First-principles data

crystal; symmetry; system; method; remark; result
Ru2SrBaO6; #44; -; LDA; doubtful: it includes the strain energy of another functional's geometry; formation energy per atom -2.12 eV/atom
Cd2Mg2SeTe3; #160; Sb_Te (site 1 of 3), site fraction 1/12; r²SCAN; doubtful: the moment doesn't fit the electron count, so bands are partly filled on this k-mesh; "cell spin magnetic moment 0.779 Bohr magnetons; max. atomic spin moment ms 0.190 Bohr magnetons"
V5Mo; P-3m1; W substituting for V (site 1 of 3), 1 in 30; GGA-PBEsol; -; substitutional energy -0.13 eV
Cr2GaC MAX phase; P63/mmc; Ca substituting for Cr, 1 in 16; MACE-MPA-0 (machine-learned potential); -; substitutional energy 1.75 eV
Al3Co2RhHf3 (10-10); #189; 17.8 Å thin film; MGGAC; -; workfunction 4.14 eV
Fe2NiAs; I-4; -; GGA-PBEsol; -; "aggregate shear-wave velocity VS 2.693 km s⁻¹; Debye temperature derived from elastic moduli 396.7 K"
Sn2Ni (010); #62; 6.0 Å thin film; r²SCAN; -; workfunction 4.27 eV
AlGaIrCa; #160; -; BEEF-vdW; -; "DOS near EF (about ±0.2 eV) 0.394 states/eV per atom; average vF 5.415 10⁵ m/s"
CuLi4NCl2 (010); #71; 14.7 Å thin film; HSE06; -; calculated smallest valence-to-conduction band gap at the same k-point 1.800 eV
Ru2HfSi2; #139; -; WC; -; DOS near EF (about ±0.2 eV) 0.348 states/eV per atom
Pt3Ti (100); #139; 3.9 Å thin film; HSE06; doubtful: it includes the strain energy of another functional's geometry; surface formation energy 2.30 J/m^2
YSr2S3; #164; neutral Xe_i, 24-atom simulation cell, with respect to the elemental phases; SOGGA; doubtful: it includes the strain energy of another functional's geometry; E_form 6.45 eV
ZnAg6Ca2; #164; -; GGA-PBEsol; -; "C44 17.81 GPa; Poisson's ratio (Voigt–Reuss–Hill average) 0.394; longitudinal sound speed in the polycrystalline material 3.628 km s⁻¹; aggregate shear-wave velocity VS 1.518 km s⁻¹; Debye temperature derived from elastic moduli 188.6 K"
Al4CuCoRu2 (110); #99; 8.4 Å thin film; GGA-PBEsol; -; "DOS near EF (about ±0.2 eV) 0.641 states/eV per atom; max. atomic spin moment ms 0.000 Bohr magnetons"
Ga3AlNi8Ti2Sc2; #8; -; r²SCAN; -; "crystallographic density Dx 6.771 g cm⁻³; average distance from each atom to its closest neighbor 2.455 Å; unit-cell parameter a 17.14 Å; b-axis length 4.013 Å; lattice parameter c 6.954 Å; β angle of the conventional unit cell 113.9 °"
Ga6SbAs5; #157; -; PET-MAD-S 1.6 (machine-learned potential); without LO-TO splitting; top zone-centre optical mode 264 1/cm